HSE06 gives SrCuScSe3 (Cmcm, orthorhombic) a net magnetic moment μ of 0.00 μB/atom. PBEsol predicts that Li5NiCuSi2 (P3m1, trigonal) has a net magnetic moment μ of 0.00 μB/atom. HSE06 predicts that HgSbF3 (R3m, rhombohedral) has a calculated direct gap Eg^dir of 3.40 eV. HSE06 gives Cs2SF6 (P-3m1, trigonal) a calculated band gap of 4.95 eV. Boltzmann equation in PET-OMat, on a structure that the potential relaxed and DFT didn't gives LiTm2AsS2 (R3m, rhombohedral) (temperature: 300) a fractional contribution of the wave-like channel to κph at T = 300 K from the BTE using a machine-learning potential (MLP) of 2 %, a relative weight of the four-phonon channel in the scattering of phonons that carry heat, from MLIP-based Boltzmann transport at 300 K of 7 % and a Λ50 at 300 K (phonon BTE, MLIP) of 45.7 nm. r²SCAN, from the optical spectrum gives NaLi2Cu2S3 (R-3m) an intraband plasma frequency of 2.48 eV. HSE06 predicts that ZnCN2 (P42/mmc) has a net magnetic moment μ of 0.00 μB/atom. r²SCAN+rVV10 gives RbTlSe (P21/m, monoclinic) an E_form of -0.87 eV per atom. r2SCAN gives K2MoGe2 (R-3, rhombohedral) a volume of 29.3 Å³ per atom. LDA gives ZrRuRhCu (F-43m) an E_form of -0.26 eV per atom. r2SCAN predicts that LuCrB4 (Cmmm, orthorhombic) has a calculated density of 7.94 g cm⁻³, an energy relative to competing phases of 6 meV/atom, an E_coh per atom of 6.16 eV per atom and a D(EF) of 0.03 per eV per atom. PBE gives Ba3Ca3HgSn2 (P-62m) an E_form of -0.53 eV per atom. r2SCAN predicts that spinel Y2CdS4 has a r2SCAN starting-point direct band gap of 1.57 eV. r2SCAN predicts that VSbO5 (Cmcm, orthorhombic) has a net magnetic moment μ of 0.00 μB/atom. r2SCAN gives Sr2AuSi3 (Fmmm, orthorhombic) a volume of 23.6 Å³ per atom. r²SCAN+rVV10 predicts that Na2SnBi (P4/mmm, tetragonal) has a calculated density of 5.84 g cm⁻³, an energy relative to competing phases of 45 meV/atom, an E_coh per atom of 2.37 eV per atom and a D(EF) of 0.41 per eV per atom. r2SCAN gives NaLi3Au2In2 (P-4m2, tetragonal) a net magnetic moment μ of 0.00 μB/atom. linear response in PBEsol predicts that Ac2Cu2I (P-6m2) has an electron-phonon coupling constant of 0.40. r2SCAN gives half-Heusler TiCoAs (temperature: 300) a Γ_4ph/Γ_total of heat-carrying phonons at 300 K (r2SCAN, BTE) of 6 % and a Λ at κ_cum/κL = 0.5 (r2SCAN phonon BTE, 300 K) of 53.0 nm. r²SCAN+rVV10 gives Ra2Pd2Ag (Immm, orthorhombic) an E_form of -0.39 eV per atom. r2SCAN predicts that YPt2Cd (Fm-3m, cubic) has a solar absorption efficiency of a flat surface of 27 %, a −ε′/ε″ (633 nm) of 1.65, a 633 nm reflectivity of 75 %, a light transmittance τv of a layer of thickness 10 nm under daylight illumination of 51 %, a polarization contrast in reflectance at 633 nm of 0 points and a ratio of the second-largest to the largest principal plasma energy of 1. r2SCAN predicts that SrThO3 (R3c) has a calculated band gap of 4.26 eV. Boltzmann equation in PET-MAD, on a structure that the potential relaxed and DFT didn't gives ThSi2As4 (Cccm, orthorhombic) (temperature: 300, grain: 50) a fractional contribution of the wave-like channel to κph at T = 300 K from the BTE using a machine-learning potential (MLP) of 2 %, a relative weight of the four-phonon channel in the scattering of phonons that carry heat, from MLIP-based Boltzmann transport at 300 K of 3 %, a Λ50 at 300 K (phonon BTE, MLIP) of 74.4 nm and a direction-averaged κL for 50 nm grains at 300 K from the phonon BTE with an MLIP of 2.39 W/m-K. r²SCAN+rVV10 predicts that PdGaO2 (R-3m) has a volume of 11.2 Å³ per atom.